Compound	Space group	Theory	Result
LiMnTiF6	P321	r²SCAN+U	mean Bader basin volume (Li) 2.9 Å³; mean Bader basin volume (Mn) 10.1 Å³; mean Bader basin volume (Ti) 8.1 Å³; mean Bader basin volume (F) 13.8 Å³
Cs2Cu2IrO6	R-3m	r²SCAN+U	mean Bader basin volume (Cs) 30.5 Å³; mean Bader basin volume (Cu) 14.3 Å³; mean Bader basin volume (Ir) 10.4 Å³; mean Bader basin volume (O) 13.6 Å³
AgCuSnF6	P-31c	r2SCAN	mean Bader basin volume (Ag) 20.8 Å³; mean Bader basin volume (Cu) 13.0 Å³; mean Bader basin volume (Sn) 9.6 Å³; mean Bader basin volume (F) 15.2 Å³
YP5 (yttrium pentaphosphide)	P2_1/m	r2SCAN	mean Bader basin volume (Y) 15.7 Å³; mean Bader basin volume (P) 21.4 Å³
BiZrGe2O8	I-4m2	r2SCAN	mean Bader basin volume (Bi) 13.8 Å³; mean Bader basin volume (Zr) 9.8 Å³; mean Bader basin volume (Ge) 8.1 Å³; mean Bader basin volume (O) 13.7 Å³
Y2Cu4SnGe3	P-4m2	r2SCAN	mean Bader basin volume (Y) 16.1 Å³; mean Bader basin volume (Cu) 15.3 Å³; mean Bader basin volume (Sn) 21.9 Å³; mean Bader basin volume (Ge) 20.3 Å³
TlTcHBr6	P1	r²SCAN+rVV10	mean Bader basin volume (Tl) 31.7 Å³; mean Bader basin volume (Tc) 13.9 Å³; mean Bader basin volume (H) 3.5 Å³; mean Bader basin volume (Br) 34.3 Å³
K2TlScBr6	R3	r²SCAN+rVV10	mean Bader basin volume (K) 22.6 Å³; mean Bader basin volume (Tl) 31.8 Å³; mean Bader basin volume (Sc) 10.4 Å³; mean Bader basin volume (Br) 42.1 Å³
SrCaMgAsP	Cmc2_1	r²SCAN+rVV10	mean Bader basin volume (Sr) 20.8 Å³; mean Bader basin volume (Ca) 14.0 Å³; mean Bader basin volume (Mg) 6.8 Å³; mean Bader basin volume (As) 46.1 Å³; mean Bader basin volume (P) 38.8 Å³
Ba2CuUO6	I4/mmm	r²SCAN+U	mean Bader basin volume (Ba) 22.8 Å³; mean Bader basin volume (Cu) 9.3 Å³; mean Bader basin volume (U) 13.5 Å³; mean Bader basin volume (O) 13.4 Å³
La2YGaC	P4/mmm	r2SCAN	mean Bader basin volume (La) 25.1 Å³; mean Bader basin volume (Y) 19.3 Å³; mean Bader basin volume (Ga) 44.0 Å³; mean Bader basin volume (C) 18.5 Å³
BaIr2Si9	C2/c	r2SCAN	mean Bader basin volume (Ba) 24.3 Å³; mean Bader basin volume (Ir) 22.4 Å³; mean Bader basin volume (Si) 15.5 Å³
C24H24N2O2	P-1	r²SCAN+rVV10	mean Bader basin volume (C) 9.9 Å³; mean Bader basin volume (H) 6.3 Å³; mean Bader basin volume (O) 18.0 Å³; mean Bader basin volume (N) 14.3 Å³
CrB-type tantalum monoboride	-	r2SCAN	mean Bader basin volume (Ta) 12.9 Å³; mean Bader basin volume (B) 9.6 Å³
PtTe2Br	C2/m	r²SCAN+rVV10	mean Bader basin volume (Pt) 21.3 Å³; mean Bader basin volume (Te) 25.5 Å³; mean Bader basin volume (Br) 32.1 Å³
WFe2Pt3	P4/mmm	r2SCAN	mean Bader basin volume (W) 13.3 Å³; mean Bader basin volume (Fe) 10.3 Å³; mean Bader basin volume (Pt) 17.5 Å³